DFT results

compound	space group	functional	theoretical electronic band gap [eV]	expt.
HfTiO4	C2/c	DFT-HSE06	4.82	HfTiO4 (orthorhombic, Pbcn): optical gap 3.42 eV (nanostructure, nanocrystalline sputtered film, allowed indirect transition, optical transmission)
matlockite-type YOCl	-	DFT-HSE06	6.42	-
Ir-Al compound IrAl	P2_13, #198	DFT-HSE06	0.27	-
PdTiTa2(PO4)6	R3	r2SCANh	3.19	-
Bi5La3O8I8	P4mm, #99	DFT-HSE06	2.42	-
Nb3Ir4Al2Sb3 (niobium iridium aluminum antimonide)	P-43m, #215	r2SCAN+rVV10	0.43	-
Ac2Sn2O7 (actinium tin oxide)	Fd-3m, #227	DFT-HSE06	3.99	-
CuMg4O5 (copper magnesium oxide)	C2/m, #12	r2SCAN+U	1.95	-